First-principles data

WMoS3Se, As substituting for S (site 2 of 3) in a sheet, 16.7% As
functional: r2SCAN
remark: doubtful
vacuum work function: 5.6 eV

Hf2GaN (R3m), (11-20) surface, 6.3 Å film
functional: PBEsol
vacuum work function: 3.4 eV

TiZrHf₂N₄ (No. 12), (010) facet, 7.9-Å-thick slab
functional: PBEsol
vacuum work function: 3.3 eV

InAgSr (No. 189), (101̄0) facet, 13.5-Å-thick slab
functional: vdW-DF-cx
vacuum work function: 1.9 eV

CoCeGe₃ (No. 107), (100) facet, 8.5-Å-thick slab
functional: PBEsol
vacuum work function: 4.0 eV

Sn₂ZnNiPt₂La₃ (No. 38), (010) facet, 6.5-Å-thick slab
functional: HSEsol
vacuum work function: 2.4 eV

ZnCo₂Hf₂, (010) film, ~10 Å thick, indexed on the ordered crystal's axes
functional: rev-vdW-DF2
vacuum work function: 4.4 eV

RhCoNiAl3 (P4mm), (110) surface, 4.1 Å film
functional: BEEF-vdW
vacuum work function: 4.9 eV

GaCu₂Ti (No. 225), (110) facet, 4.2-Å-thick slab
functional: r2SCAN
vacuum work function: 4.4 eV

BiIrO₄ (No. 14), (001) facet, 7.3-Å-thick slab
functional: HSE06
vacuum work function: 5.6 eV

Mo₂WTa₃ (No. 65), (100) facet, 4.6-Å-thick slab
functional: r2SCAN+SOC
vacuum work function: 4.7 eV

BaThSb2 (R-3m), (11-20) surface, 6.9 Å film
functional: r2SCAN
vacuum work function: 3.4 eV